{"compound": "Pd2Ni3", "space_group": "R-3m", "method": "PBE", "computed band gap [eV]": 0.00}
{"compound": "Pb₂HfZrO₆", "space_group": "R3m", "method": "PBE", "computed band gap [eV]": 3.09}